At the r2SCAN shifted to the HSE06 gap level, Cs₃HSe₂O₈ (space group C2/c, no. 15) shows an onset of direct absorption at 1 per μm of 6.83 eV, a calculated onset above band gap of 0.74 eV, an onset of direct absorption at 10 per μm of 7.20 eV, a direct absorption at 589 nm of 0.00 per μm and an efficiency of an ideal solar cell 0.5 μm thick by direct absorption of 0.0 %.